First-principles data

## BiTaO$_{4}$(010)/AgInSe$_{2}$(101) heterostructure
r2SCAN+rVV10 with HSE06 band edges results
E$_{v}$(BiTaO$_{4}$) - E$_{v}$(AgInSe$_{2}$): -1.31 eV
E$_{c}$(BiTaO$_{4}$) - E$_{c}$(AgInSe$_{2}$): 2.03 eV

## Ag(110) on an Ag$_{2}$BaSnS$_{4}$(100) substrate
r2SCAN+rVV10 with HSE06 band edges results
remark: this method failed a lab check: a barrier's change between two metals on one substrate
Φ$_{Bn}$: 1.10 eV
Φ$_{Bp}$: 0.217 eV

## RbLaO$_{2}$(0001)/AgCl(100) heterostructure, lattice match 4
r2SCAN+rVV10 with HSE06 band edges results
E$_{v}$(RbLaO$_{2}$) - E$_{v}$(AgCl): 1.54 eV
E$_{c}$(RbLaO$_{2}$) - E$_{c}$(AgCl): 3.92 eV

## AlGaAs$_{2}$(001) [zincblende (100)]/orthorhombic BaTiO$_{3}$(100) heterostructure, lattice match 2
r2SCAN+rVV10 with HSE06 band edges results
E$_{v}$(AlGaAs$_{2}$) - E$_{v}$(BaTiO$_{3}$): 2.57 eV
E$_{c}$(AlGaAs$_{2}$) - E$_{c}$(BaTiO$_{3}$): 0.808 eV